1. Ti2CN (I41/amd), Cd diffusion by exchange with a vacancy, alloy with ordered site occupancy, diffusing atom at a Ti lattice site, forming a pair with a missing Ti atom: PBEsol on r2SCAN geometries (remark: the same calculation in r2SCAN missed its lab check) activation energy of diffusion at a fixed vacancy concentration 4.27 eV
2. platinum dialuminide (Fm-3m), W diffusion by exchange with a vacancy, substitutional on the Al site, paired with V_Al: r²SCAN (remark: this method missed its lab check) activation energy of diffusion at a fixed vacancy concentration 1.67 eV
3. titanium disilicide (Cmcm), Sb diffusion by exchange with a vacancy, Si-site substitution plus Si vacancy, a < c < b cell convention: PBEsol on r2SCAN geometries (remark: the same calculation in r2SCAN missed its lab check) activation energy of diffusion at a fixed vacancy concentration 0.30 eV
4. WC (P-6m2), Ta migration by the vacancy mechanism, on W's site, paired with a vacancy of W: r²SCAN (remark: this method missed its lab check) activation energy of diffusion at a fixed vacancy concentration 3.68 eV
5. purple plague (Fm-3m), Ag diffusion by exchange with a vacancy, substitutional on the Al site, paired with V_Al: PBEsol on r2SCAN geometries (remark: the same calculation in r2SCAN missed its lab check) activation energy of diffusion at a fixed vacancy concentration 0.86 eV
6. niobium diboride (P6/mmm), K diffusion by exchange with a vacancy, substitutional on the Nb site, paired with V_Nb: optB86b-vdW on r2SCAN geometries (remark: the same calculation in r2SCAN missed its lab check) activation energy of diffusion at a fixed vacancy concentration 6.11 eV
7. zirconium diboride (P6/mmm), Ag diffusion by exchange with a vacancy, substitutional on the Zr site, paired with V_Zr: r²SCAN (remark: this method missed its lab check; may not be converged with the cell's size) activation energy of diffusion at a fixed vacancy concentration 4.62 eV
8. IrO2 (P42/mnm), Bi migration by the vacancy mechanism, on Ir's site, paired with a vacancy of Ir: RPBE on r2SCAN geometries (remark: the same calculation in r2SCAN missed its lab check) activation energy of diffusion at a fixed vacancy concentration 3.69 eV
9. nickel monoaluminide (Pm-3m), Nb diffusion by exchange with a vacancy, substitutional on the Al site, paired with V_Al: r²SCAN (remark: this method missed its lab check; an upper bound) activation energy of diffusion at a fixed vacancy concentration 1.79 eV
10. Mo3Al (Pm-3n), vanadium diffusion by exchange with a vacancy, substitutional on the Mo site, paired with V_Mo: r²SCAN (remark: this method missed its lab check; an upper bound) activation energy of diffusion at a fixed vacancy concentration 3.31 eV
11. Mo2C (Pbcn), Os migration by the vacancy mechanism, on Mo's site, paired with a vacancy of Mo, axes a < c < b: optB86b-vdW on r2SCAN geometries (remark: the same calculation in r2SCAN missed its lab check) activation energy of diffusion at a fixed vacancy concentration 2.41 eV
12. titanium diboride (P6/mmm), Re diffusion by exchange with a vacancy, substitutional on the Ti site, paired with V_Ti: r²SCAN (remark: this method missed its lab check; may not be converged with the cell's size) activation energy of diffusion at a fixed vacancy concentration 6.20 eV